Calculated properties

C15 V₂Ta, -2% [110] uniaxial strain; DFT (LDA); electronic DOS in a window of about ±0.2 eV centered on the Fermi energy: 1.470 states/eV per atom
Zn₂Ni₃Cr [P4/mmm]; DFT-HSE06; electronic DOS in a window of about ±0.2 eV centered on the Fermi energy: 0.467 states/eV per atom; Hill-averaged shear modulus GH: 78.33 GPa; modulus of elasticity (Hill average): 205.8 GPa; C11: 307.0 GPa; C12: 95.95 GPa; C13: 151.0 GPa
InNbTi [I4mm], using the HfNbIn cell parameters; HSE03; electronic DOS in a window of about ±0.2 eV centered on the Fermi energy: 1.013 states/eV per atom; mean magnitude of the group velocity on the Fermi surface: 2.790 10⁵ m/s
NbCr2C2 [R-3m]; DFT (LDA); electronic DOS in a window of about ±0.2 eV centered on the Fermi energy: 0.866 states/eV per atom
MoRu2Ni [P-6m2], at 3 GPa; HSEsol; electronic DOS in a window of about ±0.2 eV centered on the Fermi energy: 0.887 states/eV per atom; mean magnitude of the group velocity on the Fermi surface: 3.995 10⁵ m/s
Au₂Pd₃Ba [P6/mmm]; DFT (LDA); electronic DOS in a window of about ±0.2 eV centered on the Fermi energy: 0.656 states/eV per atom
Ti₂S [P6₃/mmc]; r2SCAN+rVV10; electronic DOS in a window of about ±0.2 eV centered on the Fermi energy: 0.702 states/eV per atom
K3ZnF6 [P-1]; DFT-r2SCAN (remark: doubtful: a missing or small moment may come from starting with too little spin, or none); electronic DOS in a window of about ±0.2 eV centered on the Fermi energy: 1.011 states/eV per atom
AlIn₂P₂Sb [P3m1], using the In₂GaP₂Sb cell parameters; PBEsol+D3(BJ); electronic DOS in a window of about ±0.2 eV centered on the Fermi energy: 0.060 states/eV per atom
AlGaRu₂ [P4/mmm], using the Co₂GaAl cell parameters; DFT-HSE06; electronic DOS in a window of about ±0.2 eV centered on the Fermi energy: 0.556 states/eV per atom; mean magnitude of the group velocity on the Fermi surface: 6.073 10⁵ m/s
IrCoYGe₂ [I4̄m2]; DFT-PBEsol; electronic DOS in a window of about ±0.2 eV centered on the Fermi energy: 0.459 states/eV per atom; Hill-averaged shear modulus GH: 79.08 GPa; modulus of elasticity (Hill average): 202.6 GPa; C11: 239.2 GPa; C12: 112.9 GPa; C13: 106.8 GPa
Mo₂VS₃Se₃ [P3m1]; TASK (remark: doubtful); electronic DOS in a window of about ±0.2 eV centered on the Fermi energy: 0.430 states/eV per atom; maximum local spin moment: 1.615 Bohr magnetons
TlLa₂MgN [P4/mmm]; DFT-HSE06; electronic DOS in a window of about ±0.2 eV centered on the Fermi energy: 0.200 states/eV per atom; Hill-averaged shear modulus GH: 47.43 GPa; modulus of elasticity (Hill average): 117.0 GPa; C11: 146.9 GPa; C12: 29.26 GPa; C13: 53.86 GPa
Cd₂SSe [I4₁/amd], +0.75% (001) biaxial strain; DFT (LDA); electronic DOS in a window of about ±0.2 eV centered on the Fermi energy: 0.277 states/eV per atom; strain energy: 1.096 meV per atom; average in-plane stress (σxx + σyy)/2 (tensile > 0): 1.111 GPa
Ni₄PdCo [Cmmm], +2.25% (001) biaxial strain; DFT-PBEsol; electronic DOS in a window of about ±0.2 eV centered on the Fermi energy: 1.407 states/eV per atom; spin polarization near EF: -78.87 %; maximum local spin moment: 1.880 Bohr magnetons; strain energy: 9.041 meV per atom; average in-plane stress (σxx + σyy)/2 (tensile > 0): 5.395 GPa
Pt₈Sc [I4/mmm]; r2SCAN+SOC; electronic DOS in a window of about ±0.2 eV centered on the Fermi energy: 0.932 states/eV per atom
PdLaGe [I4₁md]; HSE12s; electronic DOS in a window of about ±0.2 eV centered on the Fermi energy: 0.488 states/eV per atom
SnZnScMg [F4̄3m]; AM05; electronic DOS in a window of about ±0.2 eV centered on the Fermi energy: 0.764 states/eV per atom; mean magnitude of the group velocity on the Fermi surface: 5.000 10⁵ m/s
MoVSi₂C₄ [P3m1], external pressure of 4 GPa; DFT-PBEsol; electronic DOS in a window of about ±0.2 eV centered on the Fermi energy: 0.447 states/eV per atom
Hf2Ti2As [P-3m1]; HSEsol; electronic DOS in a window of about ±0.2 eV centered on the Fermi energy: 0.471 states/eV per atom
Ti2Cr [Cmcm], -0.5% biaxial strain in the (001) plane; LAK; electronic DOS in a window of about ±0.2 eV centered on the Fermi energy: 1.240 states/eV per atom
Mg₃Si₂ [P4/mbm]; DFT (LDA); electronic DOS in a window of about ±0.2 eV centered on the Fermi energy: 0.273 states/eV per atom
PdSe [P4₂/mmc], external pressure of 6 GPa; DFT-r2SCAN; electronic DOS in a window of about ±0.2 eV centered on the Fermi energy: 0.241 states/eV per atom; mean magnitude of the group velocity on the Fermi surface: 2.780 10⁵ m/s; ħω_p (directional average): 1.521 eV; free-carrier plasma energy in the ab plane: 1.317 eV; Drude plasma energy ħω_p along the c axis: 1.865 eV; (ρλ)_avg over directions: 72.00 10⁻¹⁶ Ω m²
NbWAu8 [Cmmm]; DFT-HSE06; electronic DOS in a window of about ±0.2 eV centered on the Fermi energy: 0.357 states/eV per atom